DFT results

Crystal	Space group	System	Method	Remark	Result
amorphous InGaZnO4 (cooled at 3 K/ps)	-	O atom (bonded to 1 In, 1 Ga and 1 Zn; 2.85 Å from the defect) at an O vacancy holding one H (charge +1; as H on metal; the missing O was bonded to 1 In, 1 Ga and 1 Zn; nearest metals In at 1.7 Å, Ga at 2.1 Å, Zn at 2.2 Å, Zn at 2.8 Å and Ga at 3.0 Å)	LAK on r2SCAN geometries	such values missed their lab check; a learned potential made the glass	NQCC C_Q for ¹⁷O 2.94 MHz
a shorted capacitor of tetragonal (P4mm) PbTiO3 (001) between Al(001) electrodes	-	17 cation planes thick, ending in TiO2, fcc Al strained to fit the film, abrupt single-domain model	LDA on r2SCAN+rVV10 geometries	not checked against measurements; sensitive to the k-mesh; carriers spilled into the film in r2SCAN+rVV10, so barriers and fields reflect a pinned band edge, not the interface	normal component of the electric field within the film (negative if directed against the polarisation) -0.6 MV/cm
Sc-substituted polar orthorhombic HfO2 with Sc on 6.25% of cation sites and 1.56% of the O sites vacant to compensate it	-	zero stress, one Hf30Sc2O63 special quasirandom structure (SQS)	r2SCAN+rVV10	not checked against measurements	bulk modulus (Voigt–Reuss–Hill average) 224 GPa; isotropic aggregate shear modulus, (GV + GR)/2 114 GPa
non-crystalline In–Ga–Zn oxide with [In]:[Ga]:[Zn] = 10:1:1	-	mean spectrum of 32 random O atoms, free of defects, 1 eV spectral broadening, measured ZnO peak used as the energy calibration standard	LAK with a full core hole on r2SCAN geometries	not checked against measurements; a learned potential made the glass	O K-edge XANES peak height (absolute cross section, peak 1 of 2) 0.87 Mb; σ_peak (O K-edge, 2nd of 2 peaks) 0.67 Mb
transfer of SiI3 from adsorbed cyclo[CH(SiI3)CHCHCHCH] to the Si-terminated (112) face of tetragonal MoSi2 to leave adsorbed Cp	-	-	harmonic transition-state theory on r2SCAN+rVV10//rev-vdW-DF2	the same calculation in rev-vdW-DF2 missed its lab check on barriers	base-10 logarithm of the forward reaction rate constant in s⁻¹ at 200 °C -1.1; base-10 logarithm of the forward reaction rate constant in s⁻¹ at 300 °C 1.6; base-10 logarithm of the forward reaction rate constant in s⁻¹ at 400 °C 3.5; log10 of the reactive sticking probability at 300 °C -0.1
gas-phase dissociative ionization e⁻ + ZnEt2(py) → ZnEt(py) + C2H5⁺ + 2 e⁻	-	py: pyridine	r2SCAN-D4//ωB97X-D3(BJ)	not checked against measurements	thermodynamic threshold (T = 0 K) 10.68 eV
α-silicon nitride	-	K_Si defect, substitutional on Wyckoff letter c (multiplicity 6), nitrogen coordination number 4, mean neighbour distance 1.74 Å	G₀W₀@r2SCAN + r2SCAN relaxation energies	the host's gap may be too narrow; not converged with the cell's size; not checked against measurements	E(0/-) - E_VBM 1.33 eV; E(-/2-) - E_VBM 3.83 eV
thiophene adsorbed on hydroxylated anatase TiO2(001), with 4.7 terminal OH per nm²	-	adsorbed as the whole molecule, 0.78 per square nanometre	r2SCAN+rVV10	the real surface's reconstruction is left out	Bader net charge on the adsorbed molecule or its fragments 0.05 e; change in vacuum level on adsorption -0.15 eV
O in place of N at the 180° domain wall on (21-30) in wurtzite AlN	-	an IDB* with a kink every 2½ cells, whose step moves those kinks, at +2% biaxial strain across the polar axis, charge +1, one defect per 82 Å² of wall	LDA on r2SCAN+rVV10 geometries	not checked against measurements; uncorrected for its images' field, which can attract the wall	defect–domain-wall binding energy (positive = attractive) 0.118 eV; absolute value of the defect energy difference between the two domains 0.000 eV
α-cristobalite SiO2(101) with 4.9 single silanols per nm²	-	Al atom (bonded to C and 2 Cl, and to O of the surface) of intact adsorbed AlMeCl2, coverage 0.61 per nm²	r2SCAN ΔSCF on r2SCAN+rVV10 geometries	its lab check passed, but had no case like this; its calibration, in a metal, may not carry over	binding energy Eb of the aluminum 2p3/2 level with respect to the vacuum level of the surface without adsorbates (calibrated to one measured line) 80.23 eV
amorphous HfO2 with 6.7 OH per nm²	-	(cyclopentadienyl)tris(dimethylamido)hafnium adsorbed on a full inhibitor layer of ethanol (bound by EtOH + OH* → C2H5O* + H2O; 5.9 per nm²), 1.19 nm² cell, gas at 10 Pa	transition-state theory on HSE06-D3(BJ)//r2SCAN+rVV10	not checked against measurements; one patch of a glass that a learned potential made; with estimated vibrations	log10 θeq of the intact molecule at 250 °C, neglecting reactions -7.9
polar orthorhombic ZrO2 containing Ce on 12.5% of the cation sites in a planar arrangement, adjacent cation planes normal to the a axis being filled in turn	-	homogeneous switching via polar/spacer layer exchange, stress-free Zr28Ce4O64 cell	r2SCAN+rVV10	-	mean anion–cation relative displacement 0.560 Å; effective anion charge averaged over the switching path -1.95 e
NH2NH on Rh(111) with 4.0 preadsorbed NH per nm²	-	supercell area of 1.01 nm²	r2SCAN+rVV10//rev-vdW-DF2	the same calculation in rev-vdW-DF2 missed its lab check on clean surfaces; the slab's lower magnetic state isn't used	E_f (vs. NH3(g), H2(g)) 0.91 eV; weakening of adsorption relative to the clean surface (positive if weaker) 0.49 eV
layered hexagonal (held flat) GaN with Sc on 50% of the cation sites, with the dopants filling adjacent basal planes in turn	-	stress-free, Ga24Sc24N48 cell	r²SCAN	not checked against measurements	ΔE relative to wurtzite 96.9 meV per formula unit
aqueous conversion of [CrO2(O2)(OH)]⁻ (roughly trigonal bipyramidal, singlet, ligand bound by 2 O) to [CrO3(HO2)]⁻ (tetrahedral, singlet, ligand bound by 1 O, protonated at O)	-	balanced by liquid water; ligand, in any protonation state: peroxide	ωB97M-V/SMD//B3LYP-D4 with no outer waters	not checked against measurements	standard free energy change ΔG° at 25 °C 9.8 kJ/mol
gaseous Mo(NH3)	-	name: amminemolybdenum	CCSD(T)//ωB97X-D3(BJ)	not checked against measurements; the ion is at best metastable	anion VDE 0.45 eV
gaseous CoCp(CO)	-	name: carbonyl(cyclopentadienyl)cobalt	binary-encounter-Bethe (BEB) theory on Hartree-Fock orbitals with an ωB97M-V threshold	not checked against measurements; Hartree-Fock's electronic state may differ from DFT's	maximum of the total ionization cross section σ_ion(E) for electron collisions 15.5 Å²; electron kinetic energy at the ionisation cross-section peak (E_peak) 84 eV
isolated neutral Ca–In atom pair	-	lowest-lying state found, rV(r)/(Z_1Z_2) in atomic units	scalar-relativistic r2SCAN	not checked against measurements	screening function Φ(R = 2 Å) 0.000535; screening function Φ(R = 2.2 Å) 0.000227; screening function Φ(R = 2.4 Å) 4.03e-05; screening function Φ(R = 2.6 Å) -6.22e-05; screening function Φ(R = 2.8 Å) -0.000108
the aqueous oxidation of the Ge-Si bond of Ge(OSiH3)2(SiH3)-SiH3 (a cluster model of SiGe under its native oxide) by H2O2	-	3 further explicit waters, etchant at 1 mol/L, an alternative to the lowest path found, multistep oxidation	LC-ωPBE-D3(BJ)/SMD//B3LYP-D4	this method missed its lab check; ωB97M-V's barriers for Ge and SiGe are far above those from measured etch rates	Δ‡G at 25 °C (greatest increase from the reactants or any preceding local minimum) 135.9 kJ/mol
gas-phase dissociative electron attachment e⁻ + ZnMe2(NHMe2) → ZnMe(NHMe2) + CH3⁻	-	-	B2GP-PLYP-D3(BJ)//ωB97X-D3(BJ)	not checked against measurements	thermodynamic threshold (T = 0 K) 3.15 eV
LaNiGa2	Cmmm	r2SCAN structure, axes a < c < b	r²SCAN	-	a-axis ρ₀λ figure of merit in the constant-mean-free-path approximation 11.2 ×10⁻¹⁶ Ω m²; b-axis ρ₀λ figure of merit in the constant-mean-free-path approximation 50.5 ×10⁻¹⁶ Ω m²; product of bulk resistivity and electron mean free path for current along c, with constant mean free path 9.63 ×10⁻¹⁶ Ω m²; ρλ product (constant mean free path, from the direction-averaged conductivity) 14.1 ×10⁻¹⁶ Ω m²
the aqueous cleavage of the In-N bond of InCl2(H2O)-NH2 (a cluster model of InN) by acid hydrolysis with H3O⁺	-	3 further explicit waters, etchant at 1 mol/L, hydrolysis	ωB97M-V/C-PCM//B3LYP-D4	this method missed its lab check; the change with temperature is unreliable; the metal has fewer neighbors than in many solids, so may react far more easily than its film; the metal may hold too few waters; ωB97M-V's barriers on metals are below measured ones	log10 of the Eyring rate constant per bond (s⁻¹) at 80 °C and 1 M etchant 2.2; log10 of the Eyring rate constant per bond (s⁻¹) at 160 °C and 1 M etchant 4.2
gaseous WOCl4 in the saturated vapor over solid WOCl4	-	chain structure, space group I4, 1 formula unit per primitive cell	r2SCAN+rVV10//rev-vdW-DF2	the same calculation in rev-vdW-DF2 missed its lab check on differences between like compounds; melting and decomposition are ignored	amount fraction at the temperature at which the equilibrium vapour pressure is 1 Torr 1
4H-SiC (P63mc) with a substitutional In concentration of 3.0×10²¹/cm³ (6.25% of C lattice sites)	-	periodic neutral impurity centers of 3m symmetry, hexagonal site with a first shell of 4 Si, pristine r2SCAN lattice vectors, non-SOC calculation	r²SCAN	not checked against measurements; another form is close in energy, and other methods may prefer it	computed mean energy of the lowest impurity band in the gap (above the valence band edge) 0.35 eV; computed bottom of the lowest impurity band in the gap (above the valence band edge) -0.09 eV; computed top of the lowest impurity band in the gap (above the valence band edge) 0.70 eV; filling of the lowest impurity band in the gap 100 %; share on In of the lowest impurity band in the gap 20 %; share on In's neighbors of the lowest impurity band in the gap 28 %
anatase TiO2:Al (2 Al replacing Ti, 1 O vacancy, 12-formula-unit cell)	-	space group P1, single quasi-random configuration, relaxed stress-free cell	DD-PBE0 on r2SCAN+rVV10 geometries	not checked against measurements	computed bandgap 4.3 eV
bare Cu(111) substrate	-	ordered monolayer of the carboxylic acid C7H6O2 (R-COOH → RCOO* + ½ H2, R = phenyl), grafting density 4.55 molecules/nm², 2 per simulation cell	r2SCAN+rVV10 on rev-vdW-DF2 geometries	not checked against measurements	grafting energy per molecule from the vapour onto the ungrafted surface (favourable when negative) -1.25 eV; bare-substrate work function 4.96 eV
LiNbO3	R3c	LiNbO3-type structure, in uniaxial strain normal to (0001), lateral lattice held	GGA-PBEsol	not checked against measurements; in r2SCAN an instability sets in before the peak	theoretical strength in uniaxial strain, taken at the first true-stress peak 24.4 GPa; nominal tensile strain at the stress maximum 16.5 %
amorphous Ga-Zn oxide (Ga:Zn = 1:2)	-	Zn atom (neighbours O at 1.82, 1.84 and 2.23 Å; nearest metal Zn at 3.05 Å; 2.23 Å from the defect) at an O vacancy (charge +2; the missing O was bonded to 1 Ga and 3 Zn; nearest metals Ga at 2.1 Å, Zn at 2.2 Å, Zn at 2.4 Å, Zn at 3.1 Å and Zn at 3.1 Å)	HSE06 on r2SCAN geometries	such values missed their lab check; a learned potential made the glass	⁶⁷Zn NMR quadrupolar coupling parameter C_Q -54.5 MHz; η (EFG) 0.59
gas-phase dissociation HfCp(OH) → HfCp + OH	-	-	PBE0-D3(BJ)//ωB97X-D3(BJ)	not checked against measurements	ΔE_diss(0 K) 5.61 eV
gaseous FeCp(CO)2	-	name: dicarbonyl(cyclopentadienyl)iron	ωB97M-V//ωB97X-D3(BJ)	-	energy of the optimised cation relative to the vertically ionised molecule -0.52 eV; change in anion energy upon geometry optimization from the neutral structure -0.34 eV
formation of IrH(OH)Cl(CO)2 from IrCl(CO)2 and H2O by gas-phase oxidative addition	-	-	transition-state theory with Eckart tunneling on CCSD(T)//ωB97X-D3(BJ)	the same calculation in ωB97M-V missed its lab check on rates; may be far slower at low pressure; its basis overbinds saddles with such heavy atoms, so the barrier is probably too low	decadic logarithm of the reaction rate constant in cm³ per molecule per second at 100 °C in the high-pressure limit -19.3; decadic logarithm of the reaction rate constant in cm³ per molecule per second at 200 °C in the high-pressure limit -18.2; decadic logarithm of the reaction rate constant in cm³ per molecule per second at 300 °C in the high-pressure limit -17.4; decadic logarithm of the reaction rate constant in cm³ per molecule per second at 400 °C in the high-pressure limit -16.8
post-reaction complex for the gas-phase ligand metathesis Ta(CH3O)5 + AlH3 → TaH(CH3O)4 + AlH2(CH3O)	-	spin-zero state	PBE0-D3(BJ)//ωB97X-D3(BJ)	not checked against measurements	enthalpy relative to the separated reactants at 298 K -185.1 kJ/mol